Simulation summary

| compound | case | theory | remark | Δd_4,5/d_bulk (cation layers counted from the positive-polarization face) [%] | Δd_6,7/d_bulk (cation layers counted from the positive-polarization face) [%] |
|---|---|---|---|---|---|
| polar o-phase (Pca21) ZrO2 (101) film with 8 layers of metal ions and vacuum on both sides | top and bottom surfaces each with 3 adsorbed H2O per 37 Å² cell, polar direction c | r2SCAN+rVV10 | not checked against measurements; it may have no barrier to the lower form; only metastable | 0.8 | 0.9 |